Computed values

In1 Na2 Sc1 Se4 [P2/m, monoclinic]; r²SCAN; formation energy: -1.41 eV per atom
In1 Rh1 Ti1 [P4/mmm, tetragonal]; r²SCAN; formation energy: -0.56 eV per atom
Co1 O6 Pd1 Sr2 [P1̄, triclinic]; r2SCAN+U; formation energy: -1.76 eV per atom
Ta2 V4 W5 [P1̄, triclinic]; r²SCAN; formation energy: -0.04 eV per atom
Br2 Cs2 F4 Mo1 [I4/mmm, tetragonal]; r2SCAN+U+rVV10; formation energy: -2.47 eV per atom
Ag2 Ge1 Rb2 S4 [C2/c, monoclinic]; r2SCAN+rVV10; formation energy: -0.80 eV per atom
Cu4 Mg2 Sr3 [C2/m, monoclinic]; r²SCAN; formation energy: -0.03 eV per atom
K3 Na2 O6 Tc1 [C2/m, monoclinic]; r²SCAN; formation energy: -1.70 eV per atom
C₁₀H₁₄CdN₄O₄ [P1̄, triclinic]; r2SCAN+rVV10; formation energy: -0.34 eV per atom
Sr2MgAu [R3m]; r²SCAN; formation energy: -0.42 eV per atom
K2NiRh2O6 [C2/m]; r2SCAN+U; formation energy: -1.29 eV per atom
yaroshevskite (Cu₉V₄O₁₈Cl₂); r²SCAN; formation energy: -1.51 eV per atom
In5 Se6 [C2/m, monoclinic]; r2SCAN+rVV10; formation energy: -0.63 eV per atom
La1 Pt4 Sr1 [F4̄3m, cubic]; r²SCAN; formation energy: -1.06 eV per atom
Li2 O7 Ru2 Sr1 [I4/mmm, tetragonal]; r²SCAN; formation energy: -1.78 eV per atom
Cl8 H2 Pd1 Tl1 [P1̄, triclinic]; r2SCAN+rVV10; formation energy: -0.71 eV per atom
CsRbZnF5 [Pmmm]; r²SCAN; formation energy: -2.55 eV per atom
Ba2 Cu3 [R3̄m, rhombohedral]; r²SCAN; formation energy: 0.08 eV per atom
CsAg2I2Br [P21/m]; r2SCAN+rVV10; formation energy: -0.86 eV per atom
Np2BrCl5 [Pm]; r2SCAN+U; formation energy: -2.38 eV per atom
Ag1 As1 S2 [C2/c, monoclinic]; r²SCAN; formation energy: -0.17 eV per atom
ordered Rb₀.₅K₀.₅HgCl₃ [C2/c, monoclinic]; r2SCAN+rVV10; formation energy: -1.41 eV per atom
As3 Bi1 Se2 Y6 [C2/m, monoclinic]; r2SCAN+rVV10; formation energy: -1.82 eV per atom
Rb2MnSc2S6 [C2/m]; r²SCAN; formation energy: -1.65 eV per atom